Calculated properties

1. AuPb4Rh in I422, No. 97, +1.6% uniaxial strain along [110]: r2SCAN meta-GGA mean density of states in a window of roughly ±0.2 eV centred on E_F 0.492 states/eV per atom